DFT results

According to DFT-HSE06, α-molybdenum diboride has a density of states within about 0.4 eV of the Fermi level of 0.405 states/eV per atom. At the DFT-PBEsol level, the scandium telluride Sc2Te (space group P4/nmm, No. 129) shows a density of states within about 0.4 eV of the Fermi level of 0.991 states/eV per atom. At the DFT-PBEsol level, a neutral Ru-on-Hf antisite (8-fold site) in Hf3Ru4Fe (space group P4/mmm) (32-atom cell) shows a density of states within about 0.4 eV of the Fermi level of 0.641 states/eV per atom, a spin polarisation near the Fermi level of -2.76 %, a net spin moment of the cell of 17.28 μB and a largest spin moment on one atom of 3.190 μB. At the SCAN+rVV10 level, Pb substituting for Ge in A15 Nb3Ge (space group Pm-3n) (1 in 8) shows a density of states within about 0.4 eV of the Fermi level of 1.010 states/eV per atom. According to DFT-PBEsol, the Rh-Pt-Ni compound Rh5PtNi2 (space group I4/mmm, No. 139) has a density of states within about 0.4 eV of the Fermi level of 1.446 states/eV per atom, a spin polarisation near the Fermi level of -13.04 % and a largest spin moment on one atom of 0.832 μB. At the DFT-PBEsol level, La2SbTe3 (space group P4/nmm, No. 129) (remark: doubtful) shows a density of states within about 0.4 eV of the Fermi level of 0.260 states/eV per atom. At the DFT-PBEsol level, the barium lutetium tungsten oxide Ba2LuWO6 (space group Fm-3m, No. 225) shows a density of states within about 0.4 eV of the Fermi level of 0.285 states/eV per atom. At the DFT-r2SCAN level, the Ti-W-Co-Pt compound TiWCo3Pt3 (space group P-4m2, No. 115) shows a density of states within about 0.4 eV of the Fermi level of 0.636 states/eV per atom, a spin polarisation near the Fermi level of -29.86 % and a largest spin moment on one atom of 1.838 μB. According to DFT-PBEsol, Bi_Sn in Ta-Sn compound TaSn2 (space group P3_112, No. 151) (1 out of 18) has a density of states within about 0.4 eV of the Fermi level of 0.437 states/eV per atom. According to DFT-HSE06, Pd8AuZn2 (space group Immm) has a density of states within about 0.4 eV of the Fermi level of 0.606 states/eV per atom. According to HSE03, the potassium strontium niobium oxide KSrNb2O6 (space group Cmmm, No. 65) has a density of states within about 0.4 eV of the Fermi level of 0.166 states/eV per atom. According to optB88-vdW, Sb_Te (site 4 of 4) in HfSe4Te4Zr3 (space group Cm, No. 8) (dopant: Sb, 12.5%) has a density of states within about 0.4 eV of the Fermi level of 0.291 states/eV per atom.